First-principles data

At the rVV10 level, face-centered cubic copper shows a DOS within ~0.2 eV of EF of 0.306 states/eV per atom, an avg. Fermi velocity vF of 10.89 10⁵ m/s, a Voigt–Reuss–Hill shear modulus of 48.18 GPa, a Young's modulus (Voigt–Reuss–Hill average) of 129.3 GPa, an elastic tensor component C11 of 170.0 GPa and an elastic tensor component C12 of 120.3 GPa. Experiment gives it a shear modulus of 48.3 GPa (293 K, 99.9% purity), a Young's modulus of 120 GPa (hard drawn), a C11 of 176.2 GPa (single crystal, extrapolated to 0 K) and a C12 of 121.4 GPa (fcc).

At the DFT-r2SCAN level, HoAgSe2 (space group I4_1/amd) (remark: doubtful: it includes the strain energy of another functional's geometry) shows a formation enthalpy of -1.45 eV per atom.